Simulation summary

r²SCAN predicts that Ga3Pd2Sr (P6/mmm) has a width of the hyperbolic frequency range of 0.00 eV and an average interband ε₂ between 800 and 2500 nm of 32.

r²SCAN predicts that LaMg3Pt (P21/m) has an electronic density of states N(EF) with SO coupling of 0.44 per eV per atom and an E_coh (SOC) of 3.37 eV per atom.

r²SCAN gives Pt3Mn (Cmmm) an average QTAIM atomic volume of Mn of 10.1 Å^3 and an average QTAIM atomic volume of Pt of 16.7 Å^3.

r²SCAN predicts that Au5Ag6Sb (C2/m) has a CIELAB lightness L* of 88, a redness (a*) of 1, a b* (CIELAB color) of 10 and a CIELAB chroma C* of 10.

r²SCAN gives Al4Au2Y (Pnma) an Y 4d orbital occupancy per atom of 2.4, a centroid of the occupied Y 4d PDOS (EF = 0) of -2.66 eV, an Au 5d orbital occupancy per atom of 9.5, a centroid of the occupied Au 5d PDOS (EF = 0) of -6.22 eV, an Al 3p orbital occupancy per atom of 2.3 and a centroid of the occupied Al 3p PDOS (EF = 0) of -3.74 eV.

r²SCAN+U+rVV10 predicts that Mn3GeI8 (R-3m) has a magnetization M of 0.00 μ_B/atom.

r²SCAN+rVV10 gives RbCs2Ge2Cl7 (C2/m) an average electron effective mass of 0.47 mₑ.

r²SCAN+U+rVV10 gives PuNiBr6 (C2/m) a dNN(Ni–Br) of 2.54 Å and a dNN(Pu–Br) of 2.72 Å.

r²SCAN predicts that Ga2Zn5Mn4 (P2/m) has a DOS at the Fermi level of 0.48 per eV per atom.

r²SCAN predicts that GaIrLa (P-62m) has a C11 of 92.6 GPa, a C12 of 76.2 GPa, a C13 of 110 GPa, a C33 of 142 GPa and a C44 of 42.4 GPa.

r²SCAN+rVV10 predicts that AgGdBaTe2Se (Cmcm) has an average QTAIM atomic volume of Ag of 21.5 Å^3, an average QTAIM atomic volume of Ba of 27.7 Å^3, an average QTAIM atomic volume of Gd of 18.3 Å^3, an average QTAIM atomic volume of Te of 41.5 Å^3 and an average QTAIM atomic volume of Se of 31.1 Å^3.

r²SCAN+U gives Fe2Na4O5 (P2_1/c) a Pugh's ratio B/G of 2.03, a vl of 5.79 km/s, a vt of 3.16 km/s, a Debye velocity of 3.52 km/s, a Debye temperature TD of 442 K and a κph,min of 1.2 W m⁻¹ K⁻¹.